First-principles data

compound & space group & case & theory & Néel temperature by the fit to orders [K] \\
\hline
FeF4 & Fdd2 & transition: Néel & r2SCAN+U fit to orders, Monte Carlo & 23 \\